Simulation summary

r²SCAN+rVV10 predicts that zinc-blende gallium bismide has an atomic volume of 31.5 Å³/atom.
DFT (r2SCAN) predicts that KBa2LaF8 (I4/mmm) has an atomic volume of 18.5 Å³/atom.